DFT results

## bare Rh(111), surface Rh atom (bonded to 9 Rh, and to Cl and W of the adsorbate; 0.1 Å above the adsorbate-free surface's top heavy atom; one of 2 alike) beside the adsorbed product of the step WCl4* → WCl3* + Cl* (earlier: WCl5 dissociates at its bond to Cl), coverage 1.01 per nm²
PBEsol ΔSCF on r2SCAN+rVV10 geometries results
remark: its lab check passed, but had no case like this; the product may have lower forms
BE(Rh 3d5/2) relative to the Fermi edge with single-line experimental calibration: 306.80 eV
rhodium 3d5/2 core-electron binding energy shift (ΔCEBE) from the same level in the substrate: -0.42 eV